First-principles data

| formula | case | functional | IP [eV] | observed |
|---|---|---|---|---|
| aluminium antimonide | (110) surface slab, ≈9-Å-thick layer | r2SCAN | 5.1 | - |
| cadmoselite (cadmium(II) selenide) | (10$\bar{1}$0)-oriented surface, slab thickness = 11.4 Å | PBE | 5.7 | CdSe (wurtzite, P63mc): ionisation energy = 6.5 eV |